{"formula": "polar orthorhombic (space group No. 29) ZrO₂ with Si on 6.25% of cation sites, the dopants arranged to fill adjacent cation planes normal to c in turn", "case": "stress-free, Zr30Si2O64 cell, uniform polarization reversal with oxygen crossing the cation planes, through Pbcm", "xc": "HSE06 on r2SCAN+rVV10 geometries", "remark": "not checked against measurements", "transition-state energy for polarization switching, relative to the initial polar state [meV per formula unit]": 181.7}
{"formula": "Ba-doped polar orthorhombic ZrO₂ (Pca2₁) with Ba on 3.12% of cation sites and charge-compensating vacancies on 1.56% of O sites", "case": "(111) film at -3% biaxial strain, one quasi-random Zr31BaO63 cell, uniform polarization reversal with oxygen crossing the cation planes, through Pbcm", "xc": "HSE06 on r2SCAN+rVV10 geometries", "remark": "not checked against measurements", "transition-state energy for polarization switching, relative to the initial polar state [meV per formula unit]": 122.9}
{"formula": "polar orthorhombic (Pca21) ZrO2 with Y on 6.25% of the cation sites and Nb on 6.25% of the cation sites", "case": "(001) film at 0% biaxial strain, one quasi-random Zr28Y2Nb2O64 cell, uniform polarization reversal with oxygen crossing the cation planes, through Pbcm", "xc": "HSE06 on r2SCAN+rVV10 geometries", "remark": "not checked against measurements", "transition-state energy for polarization switching, relative to the initial polar state [meV per formula unit]": 159.3}
{"formula": "w-AlN:Lu with Lu at 33.3% of cation sites", "case": "(0001) film at -2% biaxial strain, one quasi-random Al32Lu16N48 cell, lowest unconstrained path found for polarization reversal in 48 formula units", "xc": "HSE06 on r2SCAN+rVV10 geometries", "remark": "not checked against measurements", "transition-state energy for polarization switching, relative to the initial polar state [meV per formula unit]": 39.1}
{"formula": "w-Al₀.₇₅Sc₀.₂₅N:Ga with Ga at 16.7% of cation sites", "case": "(0001) film at 0% biaxial strain, one quasi-random Al28Sc12Ga8N48 cell, uniform polarization reversal through the layered hexagonal structure", "xc": "PBEsol", "remark": "not checked against measurements", "transition-state energy for polarization switching, relative to the initial polar state [meV per formula unit]": 293.1, "ΔE between final and initial polarization states, E_final − E_initial, with dopants kept on their original sites [meV per formula unit]": 4.0}
{"formula": "Mg-doped polar orthorhombic HfO₂ (Pca2₁) with Mg on 3.12% of cation sites and charge-compensating vacancies on 1.56% of O sites", "case": "(001) film at -2% biaxial strain, one quasi-random Hf31MgO63 cell, lowest unconstrained path found for polarization reversal in 32 formula units", "xc": "HSE06 on r2SCAN+rVV10 geometries", "remark": "not checked against measurements; the path passes a structure below both polar states", "transition-state energy for polarization switching, relative to the initial polar state [meV per formula unit]": 32.2}
{"formula": "HfO₂:(Nb,N) in the polar Pca2₁ phase, 3.12% cation-site Nb and 1.56% anion-site N", "case": "stress-free, one quasi-random Hf31NbO63N cell, lowest unconstrained path found for polarization reversal in 32 formula units", "xc": "r2SCAN", "remark": "not checked against measurements", "transition-state energy for polarization switching, relative to the initial polar state [meV per formula unit]": 65.0}
{"formula": "polar orthorhombic (Pca21) HfO2 with Sc on 6.25% of the cation sites and Nb on 6.25% of the cation sites", "case": "stress-free, one quasi-random Hf28Sc2Nb2O64 cell, uniform polarization reversal with oxygen crossing the cation planes, through Pbcm", "xc": "r2SCAN+rVV10", "remark": "not checked against measurements", "transition-state energy for polarization switching, relative to the initial polar state [meV per formula unit]": 156.7, "ΔE between final and initial polarization states, E_final − E_initial, with dopants kept on their original sites [meV per formula unit]": 1.1, "c-axis spontaneous polarization, half the polarization change on switching [μC cm⁻²]": 68.1}
{"formula": "Y/Ta co-substituted Pca2₁ ZrO₂ (Y on 3.12% of cation sites, Ta on 3.12% of cation sites)", "case": "stress-free, one quasi-random Zr30YTaO64 cell, uniform polarization reversal with oxygen crossing the cation planes, through Pbcm", "xc": "r2SCAN", "remark": "not checked against measurements", "transition-state energy for polarization switching, relative to the initial polar state [meV per formula unit]": 143.0, "ΔE between final and initial polarization states, E_final − E_initial, with dopants kept on their original sites [meV per formula unit]": 0.1, "c-axis spontaneous polarization, half the polarization change on switching [μC cm⁻²]": 68.2}
{"formula": "Y-doped polar orthorhombic Hf₀.₅Zr₀.₅O₂ (Pca2₁) with Y on 6.25% of cation sites and charge-compensating vacancies on 1.56% of O sites", "case": "(111) film at +2% biaxial strain, one quasi-random Hf15Zr15Y2O63 cell, uniform polarization reversal with oxygen crossing the cation planes, through Pbcm", "xc": "r2SCAN", "remark": "not checked against measurements", "transition-state energy for polarization switching, relative to the initial polar state [meV per formula unit]": 169.9, "ΔE between final and initial polarization states, E_final − E_initial, with dopants kept on their original sites [meV per formula unit]": -2.7, "c-axis spontaneous polarization, half the polarization change on switching [μC cm⁻²]": 71.5}
{"formula": "polar orthorhombic (Pca21) HfO2 with Ti on 6.25% of the cation sites", "case": "(001) film at -2% biaxial strain, one quasi-random Hf30Ti2O64 cell, uniform polarization reversal with oxygen crossing the cation planes, through Pbcm", "xc": "LDA", "remark": "not checked against measurements", "transition-state energy for polarization switching, relative to the initial polar state [meV per formula unit]": 127.6, "ΔE between final and initial polarization states, E_final − E_initial, with dopants kept on their original sites [meV per formula unit]": 0.2, "c-axis spontaneous polarization, half the polarization change on switching [μC cm⁻²]": 66.6}
{"formula": "wurtzite AlN with B on 4.17% of the cation sites", "case": "(0001) film at -1% biaxial strain, one quasi-random Al46B2N48 cell, uniform polarization reversal through the layered hexagonal structure", "xc": "HSE06 on r2SCAN+rVV10 geometries", "remark": "not checked against measurements", "transition-state energy for polarization switching, relative to the initial polar state [meV per formula unit]": 493.5}
{"formula": "Sm-doped polar orthorhombic Hf₀.₅Zr₀.₅O₂ (Pca2₁) with Sm on 6.25% of cation sites and charge-compensating vacancies on 1.56% of O sites", "case": "stress-free, one quasi-random Hf15Zr15Sm2O63 cell, uniform polarization reversal with oxygen crossing the cation planes, through Pbcm", "xc": "LDA", "remark": "not checked against measurements", "transition-state energy for polarization switching, relative to the initial polar state [meV per formula unit]": 139.5, "ΔE between final and initial polarization states, E_final − E_initial, with dopants kept on their original sites [meV per formula unit]": 3.7, "c-axis spontaneous polarization, half the polarization change on switching [μC cm⁻²]": 65.9}
{"formula": "wurtzite AlN with Lu on 8.33% of the cation sites", "case": "(0001) film at +1% biaxial strain, one quasi-random Al44Lu4N48 cell, uniform polarization reversal through the layered hexagonal structure", "xc": "PBEsol", "remark": "not checked against measurements", "transition-state energy for polarization switching, relative to the initial polar state [meV per formula unit]": 290.3, "ΔE between final and initial polarization states, E_final − E_initial, with dopants kept on their original sites [meV per formula unit]": 0.2, "c-axis spontaneous polarization, half the polarization change on switching [μC cm⁻²]": 121.8}
{"formula": "w-AlN:Sc with Sc at 27.1% of cation sites", "case": "(0001) film at +1% biaxial strain, one quasi-random Al35Sc13N48 cell, uniform polarization reversal through the layered hexagonal structure", "xc": "LDA", "remark": "not checked against measurements", "transition-state energy for polarization switching, relative to the initial polar state [meV per formula unit]": 160.2, "ΔE between final and initial polarization states, E_final − E_initial, with dopants kept on their original sites [meV per formula unit]": 2.7}
{"formula": "polar orthorhombic (Pca21) HfO2 with Ca on 3.12% of the cation sites and compensating vacancies on 1.56% of the O sites", "case": "(111) film at -2% biaxial strain, one quasi-random Hf31CaO63 cell, uniform polarization reversal through the tetragonal structure", "xc": "LDA", "remark": "not checked against measurements; the tetragonal structure is no minimum here, so the path may pass by others", "transition-state energy for polarization switching, relative to the initial polar state [meV per formula unit]": 56.7, "ΔE between final and initial polarization states, E_final − E_initial, with dopants kept on their original sites [meV per formula unit]": 22.6, "c-axis spontaneous polarization, half the polarization change on switching [μC cm⁻²]": 55.3}